## the reaction NO* → N* + O* on Ru(10-11)
rev-vdW-DF2 results
remark: this method missed its lab check
activation barrier from the adsorbed reactant: 0.14 eV

## amorphous InGaZnO_x (In/Ga/Zn molar ratio 3/1/2), In atom (bonded to 6 O at 2.14 to 2.32 Å), defect-free, quenched sample 6
HSE06 on r2SCAN geometries results
remark: such values missed their lab check, which had only other elements; a learned potential made the glass
quadrupole coupling C_Q of ¹¹⁵In: -136 MHz

## β-Ga2O3:Ta (C2/m, [Ta] = 9.5×10²⁰ cm⁻³, on 2.5% of Ga sites), periodic array of neutral dopants, site beside 6 O, at the undoped r2SCAN lattice, no spin-orbit coupling
LAK on r2SCAN geometries results
remark: not checked against measurements
shift of the valence band edge on doping (aligned at the host's cores): -0.045 eV
spectral weight kept by the valence band edge: 96 %
share of the valence band edge on Ta: 0.0 %
spin splitting of the valence band edge (minority minus majority): 0.001 eV
shift of the conduction band edge on doping (aligned at the host's cores): -0.025 eV
spectral weight kept by the conduction band edge: 59 %

## CoCp(CO)2 adsorbed on Si(100)-(2×1), with one F on each dimer atom, coverage 0.85 per nm², intact
ωB97M-V//r2SCAN+rVV10 results
remark: not checked against measurements; at best metastable, as a reacted form is lower in r2SCAN+rVV10
adsorption energy (negative if bound): -0.62 eV

## Σ5 (310)[001] symmetric tilt coincidence-site-lattice boundary in CsCl-type NiAl with Zn occupying the Ni site, one solute atom per 0.78 nm²
RPBE results
remark: not checked against measurements
Rice-Wang change in the work of separation per solute atom (negative if embrittling) (solute left where the cleavage finds it): -1.04 eV

## low-density non-crystalline InGaZnO4 (mass density 5.24 g/cm³), Ga atom (bonded to 4 O; 2.94 Å from the defect) at interstitial H (charge -1; as H on metal; nearest metals Ga at 1.6 Å, In at 2.0 Å, Ga at 2.9 Å, Ga at 3.1 Å and Ga at 3.1 Å)
HSE06 on r2SCAN geometries results
remark: such values missed their lab check; a learned potential made the glass; usually not the lowest form at this charge
quadrupole coupling C_Q of ⁷¹Ga: -21.0 MHz

## Pd2Sn in Pnma, r2SCAN structure, axes b < a < c
LAK results
mean Fermi velocity: 7.48 ×10⁵ m/s

## an isolated pair of neutral Se and Ir atoms, lowest electronic state found, the interaction energy over the bare nuclei's repulsion
scalar-relativistic r2SCAN results
remark: not checked against measurements
screening function (0.35 Å apart): 0.0831
screening function (0.4 Å apart): 0.0651
screening function (0.45 Å apart): 0.0517
screening function (0.5 Å apart): 0.0410
screening function (0.6 Å apart): 0.0257
screening function (0.7 Å apart): 0.0168

## atomic O adsorbed on fluorinated wurtzite ZnO(10-10), with 11.9 F per nm², coverage 0.75 per nm²
RPBE-D3//r2SCAN+rVV10 results
remark: not checked against measurements; the surface is metastable, as it has a lower form; a bond of the surface opens
adsorption energy (negative if bound): -1.94 eV
adsorption energy (against half a free O2 molecule): 0.96 eV

## Si2H6/Cu(111) adsorption system
r2SCAN+rVV10//rev-vdW-DF2 results
remark: the same calculation in rev-vdW-DF2 missed its lab check; an adsorbate has partly split
adsorption energy (negative if bound): -1.53 eV
formation energy (against SiH4(g) and H2(g)): -1.40 eV

## near-interface Ge dangling bond with two Si and one Ge back-bonds at SiO2 on strain-relaxed Si0.5Ge0.5(001), 0.9 Å into the Si0.5Ge0.5 from interface 1
HSE results
remark: one site in one model
net spin moment (charge state -1): 0.00 μB
length of the Ge atom's shortest bond, to Si (charge state -1): 2.451 Å
intrinsic atomic orbital (IAO) charge of the Ge atom (charge state -1): -0.31 e

## phosphorus-substituted Al0.67Sc0.33N in the wurtzite structure at an anion-site concentration of 8.33%, stress-free, one quasi-random Al32Sc16P4N44 cell
HSE results
remark: the same calculation in r2SCAN+rVV10 missed its lab check
electromechanical coupling kt²: 10.6 %

## Al in Fm-3m, no. 225, defect pair of interstitial oxygen and off-center fluorine substituting for aluminum, 108-site supercell, 2.33 Å apart, sharing 2 host neighbours, F beside 3 Al, O beside 4 Al
r²SCAN results
change in the relaxation volume on pairing: -0.6 Å³
largest displacement of a host atom: 0.18 Å
Bader charge of F: -1.02 e
shortest F-Al distance: 1.89 Å
displacement of F off the lattice site: 1.41 Å
Bader charge of O: -1.83 e

## gas-phase ion-pair formation e⁻ + Sc(OMe) → Sc⁺ + OCH3⁻ + e⁻
ωB97M-V//ωB97X-D3(BJ) results
remark: not checked against measurements; unsure, as CCSD(T) disagrees
thermochemical threshold energy at 0 K: 9.36 eV

## Mo in Im-3m, no. 229, brittle cleavage along a (110) sheet of S solutes occupying Mo lattice sites, 3.56 S per nm² or 1 per 4 primitive cells of the plane, neutral cell, cut between atomic planes 2.23 Å apart
r2SCAN+rVV10 on r2SCAN geometries results
remark: the same calculation in r2SCAN missed its lab check
change in the relaxed work of separation per S atom (its segregation energy from the crystal to the new surface, negative if it embrittles): -2.91 eV
relative change in the relaxed work of separation (from the pure crystal's): -24.7 %

## amorphous InGaZnO_x (In/Ga/Zn molar ratio 2/3/1), Ga atom (bonded to 4 O; 3.31 Å from the defect) at interstitial H (charge -1; as a hydroxyl; nearest metals Ga at 2.4 Å, In at 2.6 Å, Ga at 2.6 Å, In at 3.0 Å and Zn at 3.1 Å)
r²SCAN results
remark: such values missed their lab check; a learned potential made the glass; metals trap two of the electrons, and in HSE06 such forms are almost never as stable as charge +1
quadrupole coupling C_Q of ⁷¹Ga: 17.4 MHz
field-gradient asymmetry η: 0.59

## native copper oxide modeled as Cu2O(100) with 5.6 bridging OH nm⁻², reaction Ru(EtCp)(dmpd) → C14H19Ru* + H* (by C-H scission; Ru(EtCp)(dmpd) = (2,4-dimethylpentadienyl)(ethylcyclopentadienyl)ruthenium), 1.43 nm² cell, gas at 10 Pa
transition-state theory on optB88-vdW//r2SCAN+rVV10 results
remark: r2SCAN+rVV10 missed its lab check on sticking probabilities; crowded by its periodic images; with estimated vibrations
log10 of the rate constant of the reaction from the adsorbed state in s⁻¹ (250 °C): -2.5

## cubic diamond (C), H_{i}, in the lowest form on its migration path
r²SCAN results
remark: this method missed its lab check
lowest principal value of the elastic dipole (positive if it expands the crystal) (charge +1, Fermi level at the valence band top): 5.0 eV
middle principal value of the elastic dipole (positive if it expands the crystal) (charge +1, Fermi level at the valence band top): 5.2 eV
highest principal value of the elastic dipole (positive if it expands the crystal) (charge +1, Fermi level at the valence band top): 24.1 eV

## amorphous In-Ga oxide (In:Ga = 1:1), In atom (with a share of the trapped electrons; neighbours O at 2.13, 2.14, 2.16, 2.31 and 2.61 Å; nearest metal In at 2.96 Å; 3.09 Å from the defect) at interstitial H (charge -1; as a hydroxyl; nearest metals In at 2.4 Å, In at 2.5 Å, Ga at 2.8 Å, In at 2.9 Å and In at 3.0 Å)
HSE06 ΔSCF on r2SCAN geometries results
remark: not checked against measurements; a learned potential made the glass; it may ionize in a larger cell; metals trap two of the electrons, and in HSE06 such forms are almost never as stable as charge +1; includes a lasting rearrangement of the glass; without the cell's charged background, about 0.2 eV higher per unit of positive charge
core-level In 3d binding-energy shift (relative to its element's mean in the defect-free film): -0.72 eV

## gas-phase dissociation AlH2(OtBu) → AlH2 + OtBu
r2SCAN-D4//ωB97X-D3(BJ) results
remark: not checked against measurements
bond dissociation energy at 0 K: 4.74 eV

## parallel bilayer of CdI2-type ZnCl2 on H-MoTe2 midway between AbA BcA and AbA CaB stacking, sites lettered from the bottom, anions in capitals, strained to a common lattice
HSE06-D3(BJ) on r2SCAN+rVV10 geometries results
remark: not checked against measurements; sensitive to the layer spacing, which this method didn't relax
energy relative to AbA BcA stacking: 20.87 meV per unit cell

## AlClI2 adsorbed on the Al-terminated (110) surface of γ-TiAl
optB88-vdW//rev-vdW-DF2 results
remark: the same calculation in rev-vdW-DF2 missed its lab check on binding energies
harmonic free energy of adsorption at 10 Pa (200 °C): -0.84 eV
harmonic free energy of adsorption at 10 Pa (300 °C): -0.56 eV
harmonic free energy of adsorption at 10 Pa (400 °C): -0.30 eV

## gaseous PH2(CF3), name: (trifluoromethyl)phosphine
ωB97M-V//ωB97X-D3(BJ) results
remark: not checked against measurements
adiabatic ionization energy: 10.27 eV

## cubic BAs, Sn_{B}, charge +1, no free-carrier scattering, 1e20 defects/cm³
PBEsol (partly with r2SCAN force constants) + T-matrix and Boltzmann transport results
remark: the same calculation in r2SCAN missed its lab check on dopants that give free carriers; from a small supercell, whose images affect the defect strongly
reduction of the lattice thermal conductivity at 300 K: 89 %
added thermal resistivity at 300 K: 6.2 m K/kW